According to GAM, Br2I3InK4 (C2/m, No. 12) (remark: doubtful: it includes the strain energy of another functional's geometry) has an energy of mixing from K4InBr5 and K4InI5 in the I4/m structure of 8.097 meV/atom.